Computed values

* gaseous GeCpCl3, name: trichloro(cyclopentadienyl)germane: ωB97X-D3(BJ) narrowest Cl-Ge-Cp angle 89 °, widest angle at germanium between chlorine and a cyclopentadienyl ring centroid 121 °